Calculated properties

At the PBE+D3(BJ) level, a sheet of InGaS2 (two layers, turned 180°, S over In) (remark: doubtful) shows an ionization energy of 6.3 eV.

At the r2SCAN+D3(BJ) level, an ultrathin sheet of SnSSe (remark: doubtful) shows an ionization energy of 6.6 eV.

At the HSE06 hybrid DFT level, an ultrathin sheet of PtSSe (parallel bilayer, S-on-Pt stacking) (remark: doubtful) shows an ionization energy of 5.4 eV.

According to DFT (PBEsol), an ultrathin sheet of MoTe₂ has an ionization energy of 4.0 eV.

According to r2SCAN+D3(BJ), a sheet of CdCl2 (two layers, parallel, Cl over Cl) has an ionization energy of 8.3 eV.

At the r2SCAN+rVV10 level, an ultrathin sheet of ordered In₀.₅Ga₀.₅Se₀.₅Te₀.₅ (parallel bilayer, Se-on-Ga stacking) (remark: doubtful) shows an ionization energy of 5.0 eV.

According to PBE+D3(BJ), an ultrathin sheet of Bi₂S₃ (bilayer, one layer rotated by 180°, S directly above S) has an ionization energy of 6.3 eV.

According to r2SCAN+rVV10, a sheet of MoS2 (two layers, turned 180°, S over Mo) has an ionization energy of 5.6 eV.

According to DFT-LDA, an ultrathin sheet of WSe₂ (bilayer, 180° twist, Se above a hollow site) has an ionization energy of 5.3 eV.

At the PBE+D3(BJ) level, an ultrathin sheet of InTe (bilayer, 180° twist, Te above a hollow site) shows an ionization energy of 5.0 eV.

According to SCAN, an ultrathin sheet of WS₂ (double layer, interlayer rotation 180°, S at the W top site) has an ionization energy of 5.5 eV.

According to r2SCAN+rVV10, an ultrathin sheet of ordered InSe₀.₅S₀.₅ (parallel bilayer, Se-on-S stacking) (remark: doubtful) has an ionization energy of 6.4 eV.

According to DFT (PBE), a sheet of Bi2SeTe2 (remark: doubtful) has an ionization energy of 5.9 eV.

At the HSE06 hybrid DFT level, an ultrathin sheet of HgGeSe₂ (remark: doubtful) shows an ionization energy of 5.9 eV.

At the PBE+D3(BJ) level, an ultrathin sheet of Sb₂Se₃ (parallel bilayer, Se-on-Sb stacking) shows an ionization energy of 5.2 eV.

According to PW91, an ultrathin sheet of ordered AlSe₀.₅S₀.₅ (remark: doubtful) has an ionization energy of 6.1 eV.

At the rev-vdW-DF2 level, an ultrathin sheet of GeC shows an ionization energy of 5.0 eV.

According to PBE+D3(BJ), an ultrathin sheet of CdBr₂ has an ionization energy of 7.2 eV.

At the DFT-LDA level, an ultrathin sheet of InSe (bilayer, 180° twist, Se above a hollow site) shows an ionization energy of 5.8 eV.

According to r2SCAN+rVV10, an ultrathin sheet of CdInAlS₄ (bilayer, one layer rotated by 180°, S directly above S) (remark: doubtful) has an ionization energy of 5.3 eV.

At the PBE+D3(BJ) level, an ultrathin sheet of Sb₂Te₃ (bilayer, one layer rotated by 180°, Te directly above Te) shows an ionization energy of 4.7 eV.

At the PBE+rVV10L level, an ultrathin sheet of ordered In₀.₅Ga₀.₅S₀.₅Se₀.₅ (double layer, interlayer rotation 180°, Se at the In top site) (remark: doubtful) shows an ionization energy of 6.2 eV.

According to HSE06@PBE, a sheet of Bi2Te3 has an ionization energy of 5.6 eV.

According to PBE+D3(BJ), an ultrathin sheet of BiInSeTe₂ (double layer, interlayer rotation 180°, Te at the In top site) (remark: doubtful) has an ionization energy of 5.4 eV.

At the r2SCAN meta-GGA level, an ultrathin sheet of CdI₂ (parallel bilayer, I-on-Cd stacking) shows an ionization energy of 6.6 eV.

At the rev-vdW-DF2 level, an ultrathin sheet of WTe₂ (bilayer, one layer rotated by 180°, Te directly above Te) shows an ionization energy of 4.9 eV.

At the HSE06 hybrid DFT level, a sheet of CrPCl (remark: doubtful) shows an ionization energy of 7.1 eV.

At the LAK level, an ultrathin sheet of WSeTe (remark: doubtful) shows an ionization energy of 4.5 eV.

At the DFT-LDA level, a sheet of SnS2 (two layers, parallel, S over Sn) shows an ionization energy of 6.9 eV.

According to rev-vdW-DF2, an ultrathin sheet of GeBiSbTe₄ (remark: doubtful) has an ionization energy of 5.4 eV.

At the DFT-LDA level, an ultrathin sheet of ordered HfNI₀.₅Br₀.₅ (parallel bilayer, I-on-Br stacking) (remark: doubtful) shows an ionization energy of 5.5 eV.

At the HSE06@PBE level, a sheet of GaS shows an ionization energy of 6.8 eV.